DFT results

Q: What does r2SCAN+rVV10 give for the band of the N-C stretch of CH2 bonded to C and N (mixed with the rock of CH3 bonded to N; rock of CH3 bonded to C; the 2nd highest in wavenumber of 3 such; 2 modes per cell) at the reacting site after the step Hf(NEtMe)4 → Hf(NEtMe)3* + NEtMe* on bare (0001) surface of β-Si$_3$N$_4$ (1.5 nm² cell) (remark: such values missed their lab check in r2SCAN+rVV10; the product may have lower forms)?
A: The intensity-weighted mean harmonic frequency is 880 cm-1 and the harmonic frequency with H replaced by D is 735 cm-1.

Task: estimate the PBEsol result for the band of the umbrella of CH3 bonded to N (mixed with the antisymmetric deformation of CH3 bonded to Si; 2 modes per cell) at the reacting site after the step SiMe3(NMe2) → SiMe3* + NMe2* on adsorbate-free Si(100) with tilted dimers in a p(2×2) arrangement (1.2 nm² cell) (remark: the product may have lower forms).
Answer: intensity-weighted mean harmonic frequency 1389 cm-1

Task: estimate the r2SCAN result for a C$_{Al}$ center in corundum (Al$_2$O$_3$) (charge -1, C3 symmetry, local vibrational mode: the only one found about its light atoms) (remark: its lab check passed, but had no case like this; further local modes may be missing).
Answer: vibrational frequency in the harmonic approximation 976 cm-1 and harmonic vibrational wavenumber after ¹²C → ¹³C isotopic substitution of the defect's C 948 cm-1

Q: What does PBEsol give for the band of the Si-I stretch of I bonded to Si (mixed with the skeletal bend at SiH2 bonded to I and O; one mode per cell) at the reacting site before the step O-SiH2I* + H2O → O-SiH2(OH)* + HI (earlier: SiH2I2 binds at O-H and loses I as HI) on OH-terminated α-cristobalite SiO$_2$(101) with 4.9 single Si-OH groups per nm² (1.6 nm² cell) (remark: such values missed their lab check in r2SCAN+rVV10; less sure, as it couples to atoms that were held)?
A: The vibrational frequency in the harmonic approximation is 348 cm-1.

Task: estimate the PBEsol at r2SCAN's lattice result for a H$_{i}$ center in baddeleyite (ZrO$_2$) (charge +1, C1 symmetry, local vibrational mode: the highest of 2, mainly a stretch of O-H).
Answer: vibrational frequency in the harmonic approximation 3282 cm-1

Task: estimate the r2SCAN+rVV10 result for the band of the scissor of NH2 bonded to N and Ru (one mode per cell) at the reacting site after the step N2H4 → NHNH2* + H* (N2H4 dissociates at a bond to H) on adsorbate-free Ru(0001) (1.0 nm² cell) (remark: such values missed their lab check in r2SCAN+rVV10; the product may have lower forms).
Answer: vibrational frequency in the harmonic approximation 1594 cm-1 and harmonic frequency with H replaced by D 1174 cm-1

Task: estimate the PBEsol at r2SCAN's lattice result for the Ti$_{Al}$-H$_{i}$ associate in wurtzite AlN (charge 0, Cs symmetry, local vibrational mode: the 2nd highest of 3).
Answer: vibrational frequency in the harmonic approximation 1409 cm-1

Q: What does rev-vdW-DF2 give for the band of the bend of OH bonded to two Hf (mixed with the antisymmetric Hf-O stretch of O bonded to three Hf; the 3rd highest in wavenumber of 5 such; one mode per cell) at the reacting site after the step O-HfCl3* + H2O → O-HfCl2(OH)* + HCl (earlier: HfCl4 binds at O-H and loses Cl as HCl) on hydroxylated monoclinic HfO2(-111), with 2.3 terminal OH and 2.3 bridging OH per nm² (1.3 nm² cell) (remark: such values missed their lab check in r2SCAN+rVV10; the product may have lower forms)?
A: The vibrational frequency in the harmonic approximation is 656 cm-1.

Q: What does r2SCAN+rVV10 give for the band of the antisymmetric Si-H stretch of SiH3 bonded to Ge (4 modes per cell) at the reacting site after the step Si2H6(g) → SiH3* + SiH3* (at the two atoms of one dimer (bare Ge and bare Ge)) on Ge(001)-2×1 with all other surface sites capped by H (2.6 nm² cell) (remark: the product may have lower forms)?
A: The intensity-weighted mean harmonic frequency is 2213 cm-1, the Morse-estimated fundamental ν$_{01}$ is 2135 cm-1 and the harmonic frequency with H replaced by D is 1599 cm-1.